Formula & Space group & System & Theory & Remark & Result \\
\hline
Li3NbS3Te & R3m & - & LDA & doubtful: it includes the strain energy of another functional's geometry & formation energy -1.0 eV atom⁻¹ \\
RhCdIn & Imma & - & GGA-PBEsol & - & speed of sound (longitudinal, polycrystalline) 4.433 km/s; shear sound speed (polycrystalline) 2.366 km/s; Debye temperature from elastic wave velocities 287.5 K \\
In3GaN2SbAs & Cm & - & GGA-PBEsol & doubtful: differences from other cells or methods may come from unequal k-meshes, smearings or other settings & max. Γ phonon freq. (computed cell) 520.8 1/cm \\
SrPb3Se4 & Cmmm & - & BEEF-vdW & - & formation energy -1.0 eV atom⁻¹ \\
IrRh3 & I4/mmm & - & GGA-PBEsol & - & formation energy 0.0 eV atom⁻¹ \\
YAgS2 & P2_12_12_1 & - & HSE & - & computed electronic band gap 2.6 eV \\
Sr2MgAs2 & Cmc2_1 & - & PBEsol+D3(BJ) & - & computed electronic band gap 1.1 eV \\
SrGeSO6 & P312 & - & SevenNet-l3i5 (machine-learned potential) & - & softest optical mode frequency at q = 0 (negative if unstable) 120.3 1/cm \\
V3TiC2Ge2 & P3m1 & - & PET-OMat-S (machine-learned potential) & - & softest optical mode frequency at q = 0 (negative if unstable) 108.6 1/cm \\
Ca2ZrSnN4 & P2/m & at a pressure of 4 GPa & GGA-PBEsol & - & volume 13 Å³ per atom \\
BaCaAg4S4 & C2/m & - & SevenNet-l3i5 (machine-learned potential) & - & compression modulus 53 GPa \\
Ni2AlSi2 & P-3m1 & - & r²SCAN & - & volume 13 Å³ per atom \\
Ba4P2O & Cmce & biaxially strained by +0.5% in the (001) plane & PET-MAD-S 1.6 (machine-learned potential) & - & strain energy per atom 0.306 meV/atom; average in-plane stress (σxx + σyy)/2 (tensile > 0) 0.295 GPa \\
Cd3Be2S4Se & R3m & - & mBJ & - & average electron effective mass 0.32 m_e \\
Cd2Ge & Fm-3m & - & GGA-PBEsol & - & C44 12.46 GPa; ν_VRH 0.407; speed of sound (longitudinal, polycrystalline) 3.129 km/s; shear sound speed (polycrystalline) 1.236 km/s; Debye temperature from elastic wave velocities 147.4 K \\
Sc2PbHfO6 & R3 & - & r²SCAN & - & hole effective mass mh* harmonically averaged over directions 6.681 m_e \\
ZnPtSn & F-43m & - & LDA & - & volume 19 Å³ per atom \\
CsRbGeCl4 & I4mm & uniaxially strained by +1% along [110] & PET-MAD-S 1.6 (machine-learned potential) & without LO-TO splitting & top zone-centre optical mode 202 1/cm \\
MgZnSSe & R3m & +3% biaxial (10-10) strain at constant perpendicular cell length & LDA & - & computed electronic band gap 1.2 eV \\
Pb3Sn3SeS5 & Cm & +1.5% biaxial (100) strain at constant perpendicular cell length & r²SCAN & - & computed smallest direct gap 1.183 eV \\
HfAuCu & P4/nmm & - & optB86b-vdW & - & DOS within ~0.2 eV of EF 0.489 states/eV per atom \\
V2Sn & I4/mmm & +2% biaxial (100) strain at constant perpendicular cell length & HSE & without LO-TO splitting & top zone-centre optical mode 284 1/cm \\
BiSb3Te6 & R3m & - & rVV10 & - & softest optical mode frequency at q = 0 (negative if unstable) 18.77 1/cm \\
MgGa2SiN4 & I-42m & at 6 GPa & GGA-PBEsol & - & softest optical mode frequency at q = 0 (negative if unstable) 208.6 1/cm; ε∞ (isotropic average) 5.100; orientationally averaged refractive index in the long-wavelength limit 2.258; extraordinary minus ordinary refractive index 0.022 \\
TiCo5S6 & P-31m & - & PET-OMat-S (machine-learned potential) & - & volume 13 Å³ per atom \\
BaRhO2 & Cmcm & - & HSE & doubtful: the run may have ended in a false, metastable or unconverged electronic or spin state & computed electronic band gap 0.0 eV \\
NbW2CN2 & Amm2 & - & GGA-PBEsol & - & volume 10 Å³ per atom \\
Hg4Cu4As3P & I4mm & - & LDA & doubtful: it includes the strain energy of another functional's geometry & formation energy 0.1 eV atom⁻¹ \\
BaPdO3 & P6_3mc & - & GW (G0W0 from r2SCAN) & - & computed smallest direct gap 3.381 eV \\
Cd4N2BrI & R-3m & - & GGA-PBEsol & - & C44 12.03 GPa; ν_VRH 0.361; speed of sound (longitudinal, polycrystalline) 3.773 km/s; shear sound speed (polycrystalline) 1.761 km/s; Debye temperature from elastic wave velocities 220.8 K \\
Ni3Sn-type LaAl3 & - & - & GGA-PBEsol & - & volume 22 Å³ per atom \\
Pb3Si5 & I-42m & at the lattice parameters of Sn3Si5 & SevenNet-0 (machine-learned potential) & without LO-TO splitting & top zone-centre optical mode 456 1/cm \\